DFT results

compound & space group & case & method & remark & result & measured \\
\hline
cubic NiSrK₂N₆O₁₂ & Fm3̄ & neutral K vacancy, 44-atom simulation cell & DFT (r2SCAN) & - & mean outward shift of the defect site's first shell of neighbours 0.122 Å; largest shift of a host atom 0.199 Å & - \\
orthorhombic Al₃Ga₄P₇ & Imm2 & Si substituting for Ga (site 1 of 2), substituted fraction x = 1/8 & r2SCAN+D3(BJ)-ATM & - & substitution energy 1.60 eV & - \\
rhombohedral LaCsSTe & R3m & (112̄0) surface plane, film 8.9 angstroms in thickness & DFT (PBEsol) & - & computed smallest direct gap 1.932 eV & - \\
orthorhombic Mo₆NbTaTi & Fmm2 & - & r2SCAN+SOC & - & density of states within about 0.2 eV of the Fermi level 0.652 states/eV per atom & - \\
tetragonal GaNb₄Ge & P4/mcc & - & PET-OMAD-S (machine-learned potential) & - & elastic constant C44 104.8 GPa; Poisson's ratio (Hill average) 0.281; longitudinal speed of sound in a polycrystal 5.668 km/s; transverse speed of sound in a polycrystal 3.127 km/s; elastic Debye temperature 405.8 K & - \\
orthorhombic ZnFrI₃ & Cmc2₁ & (010) surface plane, film 14.7 angstroms in thickness & hybrid DFT (HSE06) & - & electron affinity 2.51 eV & - \\
PdBaAs & - & thin film exposing the (112̄0) face, approximately 9 Å thick & DFT (PBEsol) & - & density of states within about 0.2 eV of the Fermi level 0.773 states/eV per atom & - \\
triclinic Zn₃NiZr & P1̄ & - & DFT (PBEsol) & - & density of states within about 0.4 eV of the Fermi level 0.548 states/eV per atom & - \\
tetragonal Sn₂Ni₂BaO₇ & I4/mmm & F substituting for O (6-fold site), substituted fraction x = 1/14 & DFT (r2SCAN) & not the ground state; doubtful: the moment doesn't fit the electron count, so bands are partly filled on this k-mesh & net spin moment of the cell 7.588 μB; largest spin moment on one atom 1.619 μB & - \\
tetragonal RhCrTi₂ & P4/mmm & (110) surface plane, film 10.6 angstroms in thickness & PET-OMat-S (machine-learned potential) & - & surface energy 2.15 J/m2 & - \\
gamma-Ni & - & (111) surface plane, film 6.0 angstroms in thickness & DFT (r2SCAN) & doubtful & work function 4.82 eV & work function = 5.35 eV (fcc, single crystal, (111) face, photoemission) \\
Ti5Se4 & I4/m & Sn substituting for Ti (7-fold site), 1 in 15 & r2SCAN+D3(BJ)+SOC & doubtful: it includes the strain energy of another functional's geometry & substitution energy 3.23 eV & - \\
tetragonal Al₃CuNi₄ & P4/mmm & neutral Ni-on-Cu antisite, 32-atom simulation cell & DFT (r2SCAN) & - & density of states within about 0.4 eV of the Fermi level 0.536 states/eV per atom & - \\
monoclinic Zn₃CdS₂Te₂ & Cm & Ga substituting for Zn (site 6 of 6), substituted fraction x = 1/12 & hybrid DFT (HSE06) & doubtful & net spin moment of the cell 0.500 μB; largest spin moment on one atom 0.160 μB & - \\
hexagonal Ta₃AsP₂ & P6̄m2 & S substituting for P, substituted fraction x = 1/8 & AM05 & doubtful: it includes the strain energy of another functional's geometry & substitution energy -0.14 eV & - \\
4Hb-TaS2 & P63/mmc & Te substituting for S (site 1 of 2), 1 in 24 & rVV10 & - & substitution energy 1.47 eV & - \\
monoclinic Ti₄SiGeW₂C₈ & Cm & - & DFT (PBEsol) & - & density of states within about 0.4 eV of the Fermi level 0.310 states/eV per atom; highest zone-centre vibration of the computed cell 737.5 cm⁻¹; energy of mixing from Ti2SiWC4 and Ti2GeWC4 in the P3m1 structure -1.376 meV/atom & - \\
ErRu2Sn & I4/mmm & - & HSE12s & - & computed band gap 0.00 eV & - \\
orthorhombic AuPdMg₃ & Cmcm & - & DFT (r2SCAN) & - & energy of formation -0.57 eV/atom & - \\
hexagonal MoW₃S₆Se₂ & P6̄m2 & neutral Se-on-S antisite (site 3 of 3), 36-atom simulation cell & hybrid DFT (HSE06) & - & computed widest gap near the Fermi level 0.769 eV; computed gap between filled and empty levels 0.769 eV & - \\
Cu2AlFeS4 & I-4 & - & WC & doubtful: it includes the strain energy of another functional's geometry & energy of formation -0.57 eV/atom & - \\
tetragonal AlAg₆ & I4/mmm & (101) surface plane, film 8.7 angstroms in thickness & hybrid DFT (HSE06) & - & computed band gap 0.00 eV & - \\
monoclinic CuAgBa₂ & P2₁/m & - & PET-OMAD-S (machine-learned potential) & - & volume 31.9 Å³/atom & - \\
monoclinic Ga₄NP₂As & Pm & C substituting for N, substituted fraction x = 1/4 & mBEEF & doubtful: it includes the strain energy of another functional's geometry & substitution energy 1.70 eV & - \\
tetragonal BiNiO₄ & I4₁md & (100) surface plane, film 10.0 angstroms in thickness & hybrid DFT (HSE06) & - & largest spin moment on one atom 1.232 μB & - \\
trigonal Ir₂LaO₆ & P3̄1m & - & DFT (PBEsol) & - & energy of formation -1.53 eV/atom & - \\
TiTa6Nb2 & P-3m1 & (0001) surface, 17.0 Å film & BEEF-vdW & - & work function 3.96 eV & - \\
CsLiMnTe2 & I-4m2 & neutral Mn vacancy, 45-atom cell & AM05 & not the ground state & net spin moment of the cell 38 μB; largest spin moment on one atom 4.532 μB & - \\
trigonal V₅Ba₅O₁₄ & P3̄m1 & Nb substituting for vanadium (site 2 of 3), substituted fraction x = 1/5 & DFT (PBEsol) & - & substitution energy 0.32 eV & - \\
HfZrTiPd4As4 & P1 & neutral Pd vacancy (site 4 of 4), 33-atom cell, from the pure elements & r2SCAN+SOC & doubtful: it includes the strain energy of another functional's geometry & defect formation energy 0.92 eV & - \\
Ti3CrAl2C2 & P3m1 & Zr substituting for Ti (site 3 of 3), 1 in 12 & hybrid DFT (HSE06) & - & density of states within about 0.4 eV of the Fermi level 0.313 states/eV per atom & - \\
NiAs-type CuSn & - & Ni substituting for Cu, substituted fraction x = 1/16 & DFT (PBEsol) & - & density of states within about 0.4 eV of the Fermi level 0.301 states/eV per atom & - \\